Simulation summary

Calculations on Rb$_{2}$LiAlH$_{6}$ (space group Fm$\bar{3}$m, cubic) with DFT-LDA yield an electron band mass of 0.46 m0.
Calculations on Sc2InGaO6 (space group R3) (+0.75% uniaxial strain along [11-20]) with mBJ yield an electron band mass of 0.54 m0.
Calculations on Sr$_{4}$BiBr$_{5}$ (space group C2/m, monoclinic) with BLYP yield an electron band mass of 0.29 m0.
Calculations on Al$_{2}$TeSe (space group P6$_{3}$mc, hexagonal) with mTASK (remark: doubtful) yield an electron band mass of 0.49 m0.
Calculations on Ga$_{4}$AlAs$_{3}$Sb$_{2}$ (space group Imm2, orthorhombic) (pressurized to 2 GPa) with HLE16 yield an electron band mass of 0.05 m0.
With rVV10, we obtain for C$_{4}$H$_{10}$Te (space group P1, triclinic) an electron band mass of 0.78 m0.
Calculations on AgGaS$_{2}$ (AGS) (space group P3m1, trigonal) (+3% strain along [11$\bar{2}$0], no Poisson relaxation) with r2SCAN meta-GGA (remark: doubtful: the cells may differ in a second way, such as a distortion that only some of them made, so their differences needn't come from the stated change) yield an electron band mass of 0.48 m0.
With r2SCAN meta-GGA, we obtain for Ga2AlB2P5 (space group R3m) (+1% uniaxial strain along [0001]) an electron band mass of 0.38 m0.
Calculations on YGeTaO6 (space group P312) with HSE06 hybrid DFT yield an electron band mass of 0.65 m0.
With TASK, we obtain for antifluorite magnesium methanide ((001) biaxial strain, ε = -1.5%) an electron band mass of 0.25 m0.
With r2SCAN meta-GGA, we obtain for AlBN$_{2}$ (space group P3m1, trigonal) an electron band mass of 0.49 m0.
With rev-vdW-DF2, we obtain for CdClI (space group P21/m) (+3.6% uniaxial strain along [001], other dimensions held) an electron band mass of 0.29 m0.
Calculations on tetragonal SrSnO3 (space group I4/mcm) (-1.5% biaxial strain in the (001) plane) with N12 yield an electron band mass of 0.32 m0.
With HSE06 hybrid DFT, we obtain for C-type lutetium disilicate (pressurized to 3 GPa) an electron band mass of 0.47 m0.
With HSE06 hybrid DFT, we obtain for BaHfP2O8 (space group P-3m1) an electron band mass of 0.69 m0.
With r²SCAN+D3(BJ), we obtain for C$_{4}$Cl$_{4}$S$_{3}$ (space group P$\bar{1}$, triclinic) (pressurized to 3 GPa) an electron band mass of 1.43 m0.